| Compound | System | Functional | Remark | Highest occupied level with respect to that of the wurtzite film, using the anions for alignment [eV] | Anion-aligned CBM shift from the wurtzite film [eV] |
|---|---|---|---|---|---|
| Ca/Zr co-substituted GaN in the layered hexagonal phase, kept flat, with cation-site fractions of 8.33% and 8.33%, respectively | ε<sub>xx</sub> = ε<sub>yy</sub> = -2% referred to the wurtzite phase's (0001) plane, one SQS realization, Ga<sub>40</sub>Ca<sub>4</sub>Zr<sub>4</sub>N<sub>48</sub> | HSE06 on r2SCAN+rVV10 geometries | not checked against measurements | 0.05 | -0.26 |
| zirconium-doped, cation-deficient AlN, hexagonal BN-like polymorph with planarity enforced, 6.25% dopant and 2.08% compensating vacancies on cation sites | ε<sub>xx</sub> = ε<sub>yy</sub> = -3% referred to the wurtzite phase's (0001) plane, one SQS realization, Al<sub>44</sub>Zr<sub>3</sub>N<sub>48</sub> | HSE06 on r2SCAN+rVV10 geometries | not checked against measurements | 0.16 | 0.15 |
| held-flat layered hexagonal Al<sub>0.75</sub>Sc<sub>0.25</sub>N with O on the anion sublattice (6.25% of sites) and compensating vacancies on the cation sublattice (2.08% of sites) | ε<sub>xx</sub> = ε<sub>yy</sub> = -2% referred to the wurtzite phase's (0001) plane, one SQS realization, Al<sub>35</sub>Sc<sub>12</sub>N<sub>45</sub>O<sub>3</sub> | HSE06 on r2SCAN+rVV10 geometries | not checked against measurements | 1.14 | -0.40 |
| layered hexagonal (held flat) GaN with In on 8.33% of the cation sites | clamped to the wurtzite phase's (0001) plane at +2% biaxial strain, one quasi-random Ga44In4N48 cell | HSE06 on r2SCAN+rVV10 geometries | not checked against measurements | 0.27 | 0.30 |
| layered hexagonal (held flat) GaN with Ca on 8.33% of the cation sites and Ti on 8.33% of the cation sites | clamped to the wurtzite phase's (0001) plane at -2% biaxial strain, one quasi-random Ga40Ca4Ti4N48 cell | HSE06 on r2SCAN+rVV10 geometries | not checked against measurements | 0.05 | 0.01 |